ZnSnF$_6$ (R$\bar{3}$, rhombohedral); DD-RSH-CAM; calculated smallest valence-to-conduction band gap at the same k-point 10.30 eV
GeSiC (I-4m2), +1.5% biaxial strain in the (001) plane; DFT (PBEsol); DOS within ~0.2 eV of E$_F$ 0.214 states/eV per atom; E(ε) − E(0) 3.200 meV atom⁻¹; mean in-plane stress (negative in compression) 2.149 GPa
CsRbAgBi (Amm2, orthorhombic); vdW-DF3-opt2 (remark: doubtful: it includes the strain energy of another functional's geometry); energy relative to the P21/m phase 8.97 meV atom⁻¹
SnGe5Se5Te (P3m1); HSE12s; calculated band gap 0.51 eV
CaMnRhP$_2$ (I$\bar{4}$m2, tetragonal); DFT (PBEsol); E$_f$ -0.96 eV per atom
Mg$_2$Hg$_3$ZnS$_6$ (P3m1, trigonal); DFT (PBEsol) (remark: without LO-TO splitting); highest optical phonon frequency at Γ 377 1/cm
Co3N (P6322), -1.5% biaxial strain in the (11-20) plane; DFT (PBEsol) (remark: doubtful); net magnetization 0.60 μ_B/atom
RbLiSnF$_6$ (P312, trigonal); HSE06 hybrid DFT; average volume per atom 17.3 Å3/atom